Simulation summary

NaZnZr2F11 (C2/m), neutral Na vacancy, Na-rich | DFT-r2SCAN | defect formation energy without geometry optimisation 7.76 eV
Y₄Zr₃O₁₂ (P1̄), Zr_Y defect, 2i site at (0.39, 0.7, 0.87), under the growth conditions most favorable for the defect | r2SCAN with HSE06 band edges (remark: further charges may be stable) | energy of defect formation with the Fermi level at the gap centre -1.32 eV
NiPS3 (C2/m), (11-2) surface, ending in S over S, Ni, P and S | r2SCAN+rVV10 | filled surface-state level above Ev 0.13 eV | offset of the empty surface band minimum below the bulk CBM 0.47 eV | isotropic surface stress f (tensile positive) -0.1 N/m
GaMoO₄ (I4₁md), (110) facet, terminated by a half layer of O over a half layer of O, GaMo, 2 O, 2 O and GaMo | r2SCAN+U | filled surface-state level above Ev 1.00 eV | isotropic surface stress f (tensile positive) 1.6 N/m